DFT results

La4Mg (I4/mmm) by DFT (r2SCAN) → La–Mg nearest-neighbor distance 3.46 angstrom, nearest-neighbour spacing d(La–La) 3.76 angstrom
CeCd11 (Pm-3m) by DFT (r2SCAN) → nearest-neighbour spacing d(Cd–Cd) 2.89 angstrom, Ce–Cd nearest-neighbor distance 3.53 angstrom
Rb2SrGeCl6 (P21/c) by r²SCAN+rVV10 → Ge–Cl nearest-neighbor distance 2.65 angstrom, Sr–Cl nearest-neighbor distance 2.84 angstrom, Rb–Cl nearest-neighbor distance 3.26 angstrom
BiLa4S2Se (P2/m) by r²SCAN+rVV10 → La–S nearest-neighbor distance 2.92 angstrom, La–Se nearest-neighbor distance 3.12 angstrom, La–Bi nearest-neighbor distance 3.20 angstrom
RbMnCmWO6 (P2_1) by r²SCAN+U → W–O nearest-neighbor distance 1.79 angstrom, Mn–O nearest-neighbor distance 2.06 angstrom, Cm–O nearest-neighbor distance 2.33 angstrom, Rb–O nearest-neighbor distance 2.77 angstrom
K3FeO2 (P41212) by DFT (r2SCAN) → Fe–O nearest-neighbor distance 1.77 angstrom, K–O nearest-neighbor distance 2.53 angstrom
BrCl4Li (P-1) by r²SCAN+rVV10 → nearest-neighbour spacing d(Cl–Cl) 2.10 angstrom, Br–Cl nearest-neighbor distance 2.29 angstrom, Li–Cl nearest-neighbor distance 2.38 angstrom
AgCaCu4 (F-43m) by DFT (r2SCAN) → nearest-neighbour spacing d(Cu–Cu) 2.49 angstrom, Cu–Ag nearest-neighbor distance 2.94 angstrom, Ca–Cu nearest-neighbor distance 2.95 angstrom
PbSe3Tl4 (P4/ncc) by r²SCAN+rVV10 → Pb–Se nearest-neighbor distance 2.84 angstrom, Tl–Se nearest-neighbor distance 3.01 angstrom
AgAu5Sb (P4/mmm) by DFT (r2SCAN) → Au–Sb nearest-neighbor distance 2.86 angstrom, Ag–Au nearest-neighbor distance 2.90 angstrom
HfRbSe3Tl (P2_1/m) by r²SCAN+rVV10 → Hf–Se nearest-neighbor distance 2.54 angstrom, Tl–Se nearest-neighbor distance 3.00 angstrom, Rb–Se nearest-neighbor distance 3.30 angstrom
CsKNa2Se2 (P4mm) by r²SCAN+rVV10 → Na–Se nearest-neighbor distance 2.92 angstrom, Cs–Se nearest-neighbor distance 3.48 angstrom, K–Se nearest-neighbor distance 3.56 angstrom
BaK4O12Pu3 (Im-3m) by DFT (r2SCAN) → Pu–O nearest-neighbor distance 1.87 angstrom, Ba–O nearest-neighbor distance 2.50 angstrom, K–O nearest-neighbor distance 3.09 angstrom
Rh3Ta2 (Fdd2) by DFT (r2SCAN) → Ta–Rh nearest-neighbor distance 2.60 angstrom
CsRb2Mo3F12 (R-3m) by r²SCAN+U → Mo–F nearest-neighbor distance 2.02 angstrom, Rb–F nearest-neighbor distance 2.72 angstrom, Cs–F nearest-neighbor distance 2.95 angstrom
Ti6Nb2Pd (P-1) by DFT (r2SCAN) → nearest-neighbour spacing d(Nb–Nb) 2.64 angstrom, Ti–Pd nearest-neighbor distance 2.67 angstrom, Ti–Nb nearest-neighbor distance 2.73 angstrom
F4K2Ra (I4_1/amd) by DFT (r2SCAN) → K–F nearest-neighbor distance 2.64 angstrom, Ra–F nearest-neighbor distance 2.70 angstrom
HoO4Rb2Y (P-3m1) by DFT (r2SCAN) → Ho–O nearest-neighbor distance 2.30 angstrom, Y–O nearest-neighbor distance 2.31 angstrom, Rb–O nearest-neighbor distance 2.91 angstrom
Au4LaSr (Immm) by DFT (r2SCAN) → nearest-neighbour spacing d(Au–Au) 2.75 angstrom, La–Au nearest-neighbor distance 3.25 angstrom, Sr–Au nearest-neighbor distance 3.30 angstrom
IrRhScTi (F-43m) by DFT (r2SCAN) → Sc–Ir nearest-neighbor distance 2.73 angstrom, Sc–Rh nearest-neighbor distance 2.73 angstrom, Ti–Rh nearest-neighbor distance 2.73 angstrom
Cl6In2MnSn (R-3) by r²SCAN+U+rVV10 → Mn–Cl nearest-neighbor distance 2.52 angstrom, Sn–Cl nearest-neighbor distance 2.81 angstrom, In–Cl nearest-neighbor distance 3.20 angstrom
AuNa2Rb3Sb2 (R-3m) by r²SCAN+rVV10 → Au–Sb nearest-neighbor distance 2.67 angstrom, Na–Sb nearest-neighbor distance 3.38 angstrom, Rb–Au nearest-neighbor distance 3.44 angstrom, Rb–Na nearest-neighbor distance 3.59 angstrom
C17H14ClN3O4S (P-1) by r²SCAN+rVV10 → C–Cl nearest-neighbor distance 1.74 angstrom, C–S nearest-neighbor distance 1.74 angstrom
BaCo4LaP4 (P4/mmm) by DFT (r2SCAN) → Co–P nearest-neighbor distance 2.20 angstrom, La–P nearest-neighbor distance 3.17 angstrom, Ba–P nearest-neighbor distance 3.34 angstrom
CaAu3Ga4 (P4/mmm) by DFT (r2SCAN) → Au–Ga nearest-neighbor distance 2.60 angstrom, Ca–Au nearest-neighbor distance 3.29 angstrom
Ag4Sc5Ti (P4/mmm) by DFT (r2SCAN) → Sc–Ag nearest-neighbor distance 2.94 angstrom, Sc–Ti nearest-neighbor distance 3.05 angstrom
Ag4S8SnY3 (R-3m) by DFT (r2SCAN) → Sn–S nearest-neighbor distance 2.73 angstrom, Y–S nearest-neighbor distance 2.74 angstrom, Ag–S nearest-neighbor distance 2.79 angstrom
C18H18N2O6 (P-1) by r²SCAN+rVV10 → H–O nearest-neighbor distance 1.07 angstrom, C–H nearest-neighbor distance 1.08 angstrom, C–O nearest-neighbor distance 1.22 angstrom, nearest-neighbour spacing d(C–C) 1.33 angstrom, C–N nearest-neighbor distance 1.33 angstrom
LaPd2Zn9 (I4_1/amd) by DFT (r2SCAN) → Pd–Zn nearest-neighbor distance 2.59 angstrom, La–Zn nearest-neighbor distance 3.31 angstrom
Ba6Br2P2S (C2/m) by r²SCAN+rVV10 → Ba–P nearest-neighbor distance 3.15 angstrom, Ba–S nearest-neighbor distance 3.17 angstrom, Ba–Br nearest-neighbor distance 3.40 angstrom
Br4Ho4Os (C2/c) by r²SCAN+rVV10 → Ho–Os nearest-neighbor distance 2.86 angstrom, Ho–Br nearest-neighbor distance 2.92 angstrom
Dy2Ge2In (P4/mbm) by DFT (r2SCAN) → nearest-neighbour spacing d(Ge–Ge) 2.51 angstrom, In–Ge nearest-neighbor distance 2.92 angstrom, Dy–Ge nearest-neighbor distance 2.95 angstrom